Relaxed structures from a DFT study of one impact of a neutral 25 eV Ar atom on Si(100)-(2×1), with one H on each dimer atom, after adding 5.1 HF per nm²; incident along the normal, aimed at a point 0.1 Å from the highest Si atom, on a line that passes 1.17 Å from H 1.0 Å above the top and 1.29 Å from H 0.5 Å above the top

They can include metastable forms, forms that only their symmetry keeps from distorting, and reference structures, such as a clean host or a free molecule. Many lattices were held, and may come from another functional. Learned potentials proposed many of the starting structures, and made any amorphous part.

A slab after an impact (12 F, 60 H and 112 Si atoms), relaxed in r2SCAN with the first 64 atoms held:
184
Lattice="10.8715 10.8715 0 -10.8715 10.8715 0 0 0 26.1" pbc="T T F"
H 0.806 0.806 2.006
H 1.912 1.912 2.006
H -1.914 3.522 2
H 3.524 3.524 2.006
H -0.804 4.632 2
H 4.63 4.63 2.006
H -4.63 6.242 2.006
H 0.804 6.239 2
H 6.242 6.242 2.006
H -3.524 7.348 2.006
H 7.348 7.348 2.006
H 1.914 7.35 2
H -7.35 8.957 2
H -1.912 8.959 2.006
H 3.521 8.957 2
H 8.959 8.959 2.006
H -6.239 10.068 2
H -0.806 10.066 2.006
H 4.632 10.068 2
H 10.066 10.066 2.006
H -4.632 11.675 2
H 0.806 11.677 2.006
H 6.239 11.675 2
H -3.522 12.786 2
H 1.912 12.784 2.006
H 7.35 12.786 2
H -1.914 14.393 2
H 3.524 14.395 2.006
H -0.804 15.504 2
H 4.63 15.502 2.006
H 0.804 17.111 2
H 1.914 18.222 2
Si 0 0 2.928
Si -2.718 2.718 2.928
Si 2.718 2.718 2.928
Si -5.436 5.436 2.928
Si 0 5.436 2.928
Si 5.436 5.436 2.928
Si -8.154 8.154 2.928
Si -2.718 8.154 2.928
Si 2.718 8.154 2.928
Si 8.154 8.154 2.928
Si -5.436 10.872 2.928
Si 0 10.872 2.928
Si 5.436 10.872 2.928
Si -2.718 13.589 2.928
Si 2.718 13.589 2.928
Si 0 16.307 2.928
Si -1.359 1.359 4.287
Si -4.077 4.077 4.287
Si 1.359 4.077 4.287
Si -6.795 6.795 4.287
Si -1.359 6.795 4.287
Si 4.077 6.795 4.287
Si -9.513 9.513 4.287
Si -4.077 9.513 4.287
Si 1.359 9.513 4.287
Si 6.795 9.513 4.287
Si -6.795 12.231 4.287
Si -1.359 12.231 4.287
Si 4.077 12.231 4.287
Si -4.077 14.948 4.287
Si 1.359 14.948 4.287
Si -1.359 17.666 4.287
Si -0.006 2.715 5.639
Si -2.715 5.429 5.574
Si 2.724 5.424 5.648
Si -5.447 8.159 5.637
Si 5.428 8.16 5.641
Si -8.163 10.877 5.579
Si -2.715 10.869 5.639
Si 2.706 10.876 5.641
Si -0.007 13.588 5.646
Si 5.466 13.59 5.648
Si -2.717 16.302 5.642
Si 2.718 16.318 5.637
Si -0.011 8.149 5.673
Si 8.164 10.871 5.654
Si -5.432 13.574 5.685
Si -0.002 19.053 5.661
Si -1.397 4.095 6.942
Si -4.05 6.761 6.914
Si -6.836 9.555 6.941
Si -9.497 12.2 6.945
Si 4.054 4.064 7.043
Si 1.355 6.761 7.013
Si 6.786 6.79 6.983
Si -1.394 9.517 7.028
Si 4.065 9.524 6.992
Si -4.047 12.194 7.041
Si 1.342 12.228 7.005
Si 6.832 12.235 7.026
Si -1.364 14.943 7.012
Si 4.107 14.973 6.965
Si 1.374 17.696 6.998
Si 9.516 9.542 7.057
Si -0.037 5.384 8.339
Si -5.406 5.473 8.318
Si -2.773 8.114 8.329
Si 2.708 8.156 8.346
Si -5.456 10.825 8.347
Si 5.429 10.892 8.339
Si 2.75 13.61 8.284
Si -0.005 16.348 8.324
Si 0.038 0.056 8.404
Si -2.7 2.771 8.388
Si 5.44 5.443 8.363
Si 8.131 8.142 8.353
Si -8.154 8.216 8.354
Si -0.01 10.862 8.395
Si -8.196 13.528 8.362
Si -2.716 13.595 8.408
Si -6.336 7.274 9.507
Si -4.618 8.959 9.528
Si -0.866 1.891 9.616
Si 0.872 3.584 9.566
Si 1.511 15.098 9.589
Si -4.098 4.118 9.725
Si -1.414 6.745 9.658
Si 4.077 6.817 9.689
Si 1.313 9.454 9.686
Si 6.75 9.5 9.666
Si -6.798 12.189 9.7
Si 4.088 12.277 9.676
Si -4.088 14.959 9.74
Si -1.391 17.645 9.708
Si -9.491 9.561 9.78
Si -1.189 12.377 9.763
H 2.441 16.008 10.319
H 3.19 5.945 10.518
H 7.637 10.37 10.485
H 3.218 11.404 10.522
H -6.68 6.912 10.909
Si 0.502 13.532 10.897
H 1.218 3.942 10.969
Si -0.106 8.151 10.983
Si 5.324 8.26 11.043
H -4.309 9.217 10.954
Si -5.568 13.677 11.02
Si 5.303 13.732 11.044
Si -0.147 19.134 11.002
Si -2.704 5.423 11.081
Si -7.937 10.716 11.128
Si -2.531 16.107 11.07
H -1.439 15.087 11.226
H -6.923 9.663 11.459
H -1.176 20.025 11.609
H -1.693 4.503 11.67
H -1.091 9.028 11.667
H -6.534 14.604 11.676
H 4.348 14.691 11.671
H 4.407 9.177 11.777
Si -1.229 1.453 11.898
Si -1.911 11.747 11.874
H 6.115 7.5 12.042
F -3.068 10.681 12.057
H -4.85 12.933 12.084
H 6.014 13.009 12.128
F 8.213 11.729 12.252
H 0.214 13.816 12.329
F -0.167 0.398 12.447
H -5.056 7.044 12.542
F 1.678 5.788 12.633
F 2.176 17.412 12.639
F -0.648 11.198 12.675
F -2.425 13.03 12.665
Si 0.876 7.142 12.834
H 1.854 2.276 12.883
F -1.061 2.702 12.86
Si -3.736 6.482 12.909
Si 0.844 18.235 12.897
Si -8.294 11.879 13.136
Si -3.211 16.557 13.283
H -2.87 7.566 13.43
H -4.665 16.284 13.406
F 1.907 8.153 13.49
H -6.913 12.218 13.574
F -0.128 17.253 13.682
H -2.945 17.959 13.684
F -0.257 6.81 13.895
F 1.221 19.41 13.893
H -3.925 5.444 13.956
H -8.958 11.096 14.199
H -2.467 15.629 14.167
